Calculated properties

Crystal & Space group & Case & Method & Remark & Specific surface energy [J/m²] & experiment \\
\hline
Au$_{2}$Ca (010) surface & Imma, no. 74 & - & PBE & - & 0.81 & - \\
Ni2Ga3 & P-3m1 & (10-10) surface, no spin & r²SCAN & - & 1.53 & - \\
CoAl3O6 & P2 & (100) surface, no spin & r²SCAN & - & 1.92 & - \\
SnAlLiSe$_{4}$ (121) surface & I$\bar{4}$, no. 82 & - & r2SCAN+rVV10 & may be polar & 0.60 & - \\
NbRh2 & Pnma & (100) surface & PBE & - & 2.26 & - \\
LiSr2CuO4 & I4/mmm & (101) surface & r²SCAN & - & 0.87 & - \\
AlGaTeSe (110) surface & Fmmm, no. 69 & - & r2SCAN+D4 & - & 0.25 & - \\
Ti3Pt11H2 & C222 & (010) surface & r²SCAN & - & 0.85 & - \\
AlZnIr$_{2}$ (110) surface & Fm$\bar{3}$m, no. 225 & - & r²SCAN & - & 2.32 & - \\
Ga$_{2}$Zr (110) surface & I4/mmm, no. 139 & - & r²SCAN & - & 1.25 & - \\
fcc Al (100) surface & - & - & PBE & - & 0.94 & Al (Fm-3m): mean surface energy 1.1 J/m² (300 K, approximate) \\
Ir$_{2}$KP$_{2}$ (001) surface & I4/mmm, no. 139 & - & r2SCAN+rVV10 & - & 0.52 & - \\
NiAs-type ScTe & P63/mmc & (10-11) surface & PBE & - & 0.70 & - \\
Rh3TlB2 & P-6m2 & (0001) surface & r2SCAN+rVV10 & - & 1.49 & - \\
Ca$_{3}$SbN (110) surface & Pm$\bar{3}$m, no. 221 & - & r2SCAN+rVV10 & - & 1.14 & - \\
Ce$_{2}$H$_{3}$N$_{3}$ (010) surface & Pm, no. 6 & - & r2SCAN+rVV10 & - & 1.05 & - \\
ScY$_{3}$H (111) surface & Pm$\bar{3}$m, no. 221 & - & r2SCAN+rVV10 & - & 1.16 & - \\
GaIr$_{2}$CsSi (001) surface & I4mm, no. 107 & - & PBE & - & 0.28 & - \\
vacancy-ordered double perovskite SnCs$_{2}$Cl$_{6}$ (110) surface & - & - & r2SCAN+rVV10 & - & 0.21 & - \\
C40 CrSi$_{2}$ (11$\bar{2}$1) surface & P6$_{2}$22, no. 180 & no spin & r²SCAN & - & 2.16 & - \\
V$_{6}$C$_{2}$N (11$\bar{2}$2) surface & P$\bar{3}$1m, no. 162 & - & r²SCAN & - & 3.07 & - \\
KH$_{4}$F$_{5}$ (101) surface & I$\bar{4}$2m, no. 121 & - & r2SCAN+rVV10 & - & 0.16 & - \\
BaLa2Au3Si3 & P-6m2 & (10-13) surface & PBE & - & 0.83 & - \\
CaY2Cu3Si3 & P-6m2 & (0001) surface & r²SCAN & - & 1.18 & - \\